DFT results

disordered RuO2 layer on Ru(0001), with 3.8 OH per nm² (a model of ruthenium's native oxide), butanethiol adsorbed, 1.57 nm² cell; transition-state theory on rev-vdW-DF2//r2SCAN+rVV10 (remark: not checked against measurements; its electronic state is in doubt; one patch of a glass that a learned potential made); Ea(molecular desorption, 250 °C) in the Arrhenius rate law: 1.37 eV; log10 of the rate coefficient for molecular desorption in s⁻¹ at 150 °C: 2.4; log10 of the rate coefficient for molecular desorption in s⁻¹ at 250 °C: 5.5; log10 of the rate coefficient for molecular desorption in s⁻¹ at 350 °C: 7.6; log10 of the rate coefficient for molecular desorption in s⁻¹ at 450 °C: 9.1
clean ruthenium (0001) surface, triisobutylaluminium adsorbed, supercell area of 1.57 nm²; transition-state theory on r2SCAN+rVV10; Ea(molecular desorption, 250 °C) in the Arrhenius rate law: 3.29 eV; log10 of the attempt frequency for molecular desorption in s⁻¹ at 250 °C: 20.2; log10 of the rate coefficient for molecular desorption in s⁻¹ at 150 °C: -18.9; log10 of the rate coefficient for molecular desorption in s⁻¹ at 250 °C: -11.4; log10 of the rate coefficient for molecular desorption in s⁻¹ at 350 °C: -6.4; log10 of the rate coefficient for molecular desorption in s⁻¹ at 450 °C: -2.7
OH-terminated amorphous SiO2 (4.1 OH nm⁻²), bis(cyclopentadienyl)cobalt adsorbed on a full inhibitor layer of bis(dimethylamino)dimethylsilane (bound by SiMe2(NMe2)2 + H* → SiC4H12N* + C2H7N; 2.1 per nm²), less one molecule per cell,, supercell area of 1.45 nm²; transition-state theory on r2SCAN+rVV10 (remark: not checked against measurements; one patch of a glass that a learned potential made; the reference layer relaxed to a lower form; the slab has a lower form; with estimated vibrations); Ea(molecular desorption, 250 °C) in the Arrhenius rate law: 0.55 eV; log10 of the attempt frequency for molecular desorption in s⁻¹ at 250 °C: 16.2; log10 of the rate coefficient for molecular desorption in s⁻¹ at 150 °C: 9.5; log10 of the rate coefficient for molecular desorption in s⁻¹ at 250 °C: 10.8; log10 of the rate coefficient for molecular desorption in s⁻¹ at 350 °C: 11.7
amorphous Si3N4 with 4.3 NH2 and 4.3 NH per nm², methoxytrimethylsilane adsorbed, 1.16 nm² cell; transition-state theory on ωB97M-V//r2SCAN+rVV10 (remark: not checked against measurements; one patch of a glass that a learned potential made; the slab has a lower form); Ea(molecular desorption, 250 °C) in the Arrhenius rate law: 0.68 eV; log10 of the rate coefficient for molecular desorption in s⁻¹ at 150 °C: 9.2; log10 of the rate coefficient for molecular desorption in s⁻¹ at 250 °C: 10.8; log10 of the rate coefficient for molecular desorption in s⁻¹ at 350 °C: 11.8; log10 of the rate coefficient for molecular desorption in s⁻¹ at 450 °C: 12.6
amorphous HfO2 with 6.7 OH per nm², carrying the product of O-H* + MoO2Cl2 → O-MoO2Cl* + HCl, H2 adsorbed, 1.19 nm² cell; transition-state theory on rev-vdW-DF2//r2SCAN+rVV10 (remark: not checked against measurements; one patch of a glass that a learned potential made); Ea(molecular desorption, 250 °C) in the Arrhenius rate law: 0.00 eV; log10 of the rate coefficient for molecular desorption in s⁻¹ at 150 °C: 12.7; log10 of the rate coefficient for molecular desorption in s⁻¹ at 250 °C: 12.7; log10 of the rate coefficient for molecular desorption in s⁻¹ at 350 °C: 12.7; log10 of the rate coefficient for molecular desorption in s⁻¹ at 450 °C: 12.7
clean tungsten (110) surface, Mo(CO)6 adsorbed on a full inhibitor layer of trimethylamine (bound by NMe3 → C3H8N* + ½ H2; 3.4 per nm²), supercell area of 1.48 nm²; transition-state theory on optB88-vdW//r2SCAN+rVV10 (remark: not checked against measurements; with estimated vibrations); Ea(molecular desorption, 250 °C) in the Arrhenius rate law: 0.47 eV; log10 of the rate coefficient for molecular desorption in s⁻¹ at 150 °C: 10.8; log10 of the rate coefficient for molecular desorption in s⁻¹ at 250 °C: 11.9; log10 of the rate coefficient for molecular desorption in s⁻¹ at 350 °C: 12.6
OH-terminated amorphous TiO2 (4.1 OH nm⁻²), tricarbonyl(trimethylenemethane)ruthenium adsorbed on a full inhibitor layer of butanethiol (bound by BuSH + OH* → C4H9S* + H2O; 2.7 per nm²), supercell area of 1.46 nm²; transition-state theory on r2SCAN+rVV10 (remark: not checked against measurements; one patch of a glass that a learned potential made; with estimated vibrations); Ea(molecular desorption, 250 °C) in the Arrhenius rate law: 0.64 eV; log10 of the attempt frequency for molecular desorption in s⁻¹ at 250 °C: 17.6; log10 of the rate coefficient for molecular desorption in s⁻¹ at 150 °C: 9.9; log10 of the rate coefficient for molecular desorption in s⁻¹ at 250 °C: 11.4; log10 of the rate coefficient for molecular desorption in s⁻¹ at 350 °C: 12.3
a-Si2N2O (NH2: 1.7 nm⁻², OH: 3.4 nm⁻², NH: 3.4 nm⁻²), SnCl4 adsorbed, supercell area of 1.18 nm²; transition-state theory on optB88-vdW//r2SCAN+rVV10 (remark: not checked against measurements; one patch of a glass that a learned potential made; the slab has a lower form); Ea(molecular desorption, 250 °C) in the Arrhenius rate law: 1.16 eV; log10 of the rate coefficient for molecular desorption in s⁻¹ at 150 °C: 4.6; log10 of the rate coefficient for molecular desorption in s⁻¹ at 250 °C: 7.2; log10 of the rate coefficient for molecular desorption in s⁻¹ at 350 °C: 9.0; log10 of the rate coefficient for molecular desorption in s⁻¹ at 450 °C: 10.3
bare TiN(100), (1-ethyl-1,4-cyclohexadiene)(ethylbenzene)ruthenium adsorbed, 1.16 nm² cell; transition-state theory on optB88-vdW//r2SCAN+rVV10 (remark: not checked against measurements; a lower, reacted state exists; crowded by its periodic images); Ea(molecular desorption, 250 °C) in the Arrhenius rate law: 1.24 eV; log10 of the rate coefficient for molecular desorption in s⁻¹ at 150 °C: 3.4; log10 of the rate coefficient for molecular desorption in s⁻¹ at 250 °C: 6.2; log10 of the rate coefficient for molecular desorption in s⁻¹ at 350 °C: 8.1; log10 of the rate coefficient for molecular desorption in s⁻¹ at 450 °C: 9.5
hydroxylated ZrO2(-111) in the monoclinic phase, with 4.5 bridging OH/nm², butanethiol adsorbed, supercell area of 1.33 nm²; transition-state theory on ωB97M-V//r2SCAN+rVV10 (remark: not checked against measurements; includes a rearrangement of the surface); Ea(molecular desorption, 250 °C) in the Arrhenius rate law: 1.02 eV; log10 of the rate coefficient for molecular desorption in s⁻¹ at 150 °C: 5.6; log10 of the rate coefficient for molecular desorption in s⁻¹ at 250 °C: 8.0; log10 of the rate coefficient for molecular desorption in s⁻¹ at 350 °C: 9.6; log10 of the rate coefficient for molecular desorption in s⁻¹ at 450 °C: 10.7
clean copper (111) surface, RuO4 adsorbed on a full inhibitor layer of methanethiol (bound by MeSH → CH3S* + ½ H2; 6.1 per nm²), supercell area of 1.48 nm²; transition-state theory on rev-vdW-DF2//r2SCAN+rVV10 (remark: not checked against measurements; the adsorbed precursor is ionized, so this holds only at about one per cell; with estimated vibrations); Ea(molecular desorption, 250 °C) in the Arrhenius rate law: 0.69 eV; log10 of the rate coefficient for molecular desorption in s⁻¹ at 150 °C: 7.1; log10 of the rate coefficient for molecular desorption in s⁻¹ at 250 °C: 8.7; log10 of the rate coefficient for molecular desorption in s⁻¹ at 350 °C: 9.8
bare Mo(110), butanethiol adsorbed, 1.12 nm² cell; transition-state theory on optB88-vdW//r2SCAN+rVV10 (remark: not checked against measurements); Ea(molecular desorption, 250 °C) in the Arrhenius rate law: 1.77 eV; log10 of the rate coefficient for molecular desorption in s⁻¹ at 150 °C: -2.9; log10 of the rate coefficient for molecular desorption in s⁻¹ at 250 °C: 1.1; log10 of the rate coefficient for molecular desorption in s⁻¹ at 350 °C: 3.8; log10 of the rate coefficient for molecular desorption in s⁻¹ at 450 °C: 5.8